DFT results

dielectric-dependent r2SCAN hybrid on r2SCAN geometries predicts that O_i at the 30° Shockley partial in C (Fd-3m) (Burgers vector 1/6⟨112⟩, line along ⟨110⟩, glide plane (111), core structure: glide set, with its core atoms paired along the line, one defect per 10.1 Å of line) (remark: the same calculation in r2SCAN missed its lab check in Si) has a dislocation binding energy of the defect with charge 0, positive if attractive of 5.06 eV.
HSE06 on r2SCAN geometries gives Cl dopant on the C sublattice at the Si core of the 90° Shockley partial on the basal plane in C1 Si1 (P6₃mc) (4H polytype, Burgers vector 1/3⟨1-100⟩, line along ⟨11-20⟩, glide plane (0001), core structure: glide set, with the single-period reconstruction, one defect per 12.3 Å of line) (remark: the same calculation in r2SCAN missed its lab check in Si; an electronic state is unsure) a defect–dislocation interaction energy at E_F = E_g/2 above the VBM, attraction counted as positive, charge +1 at the core and +3 in bulk of 1.70 eV, a dislocation binding energy of the defect with charge +3, positive if attractive of 1.40 eV and a dislocation binding energy of the defect with charge +1, positive if attractive of 2.63 eV.
DFT-r2SCAN predicts that N replacing S at a full screw dislocation in S1 Zn1 (F-43m) (Burgers vector 1/2⟨110⟩, line along ⟨110⟩, core structure: shuffle set, in the middle of a six-membered ring, one defect per 15.2 Å of line) (remark: this method missed its lab check in Si) has a binding energy to the dislocation (positive = attractive) at a Fermi level 0.12 eV above the VBM of 0.51 eV and a binding energy to the dislocation (positive = attractive) at a Fermi level 2.52 eV above the VBM of 0.25 eV.
dielectric-dependent r2SCAN hybrid on r2SCAN geometries predicts that Ga on Si's site at the perfect 60° dislocation in Si (Fd-3m) (Burgers vector 1/2⟨110⟩, line along ⟨110⟩, glide plane (111), core structure: glide set, with a 5/7 ring and its core atoms paired along the line, one defect per 15.4 Å of line) (remark: the same calculation in r2SCAN missed its lab check) has a dislocation binding energy of the defect with charge -1, positive if attractive of 0.63 eV.
RPBE on PBEsol geometries predicts that substitutional Ar on the Nb site at the 1/2⟨111⟩ screw dislocation in Nb (Im-3m) (1/2⟨111⟩ dislocation, line along ⟨111⟩, one defect every 8.5 Å along the dislocation) (remark: the same calculation in r2SCAN missed its lab check in other metals) has a binding energy to the dislocation (positive = attractive) of 0.60 eV.
HSE06 on r2SCAN geometries gives Ca on Ga's site at the threading edge (a-type) dislocation in GaN (P63mc) (Burgers vector 1/3⟨11-20⟩, line along [0001], glide plane (1-100), core structure: 5/7 ring, one defect per 10.4 Å of line) (remark: the same calculation in r2SCAN missed its lab check in Si) a dislocation binding energy (positive = attractive), E_F at 51% of the gap above the VBM, charge 0 at the core and -1 in the bulk of 2.19 eV, a dislocation binding energy of the defect with charge 0, positive if attractive of 3.57 eV and a dislocation binding energy of the defect with charge -1, positive if attractive of 2.03 eV.
dielectric-dependent r2SCAN hybrid on r2SCAN geometries predicts that H interstitial at the As-core 30° Shockley partial dislocation in Al1 As1 (F-43m) (Burgers vector 1/6⟨112⟩, line along ⟨110⟩, glide plane (111), core structure: glide set, with its core atoms paired along the line, one defect per 16.1 Å of line) (remark: the same calculation in r2SCAN missed its lab check in Si; includes the potential of a charged line, which depends on the cell) has a dislocation binding energy of the defect with charge -1, positive if attractive of 1.50 eV.
DFT-r2SCAN predicts that Cu substituting for Zn at the Se core of a 30° Shockley partial in Se1 Zn1 (F-43m) (Burgers vector 1/6⟨112⟩, line direction ⟨110⟩, glide plane (111), lowest-energy core found, one defect per 16.0 Å of line) (remark: this method missed its lab check in Si; the core shifts or is rebuilt, so it depends on the defects' spacing) has a dislocation binding energy of the defect with charge 0, positive if attractive of 0.36 eV.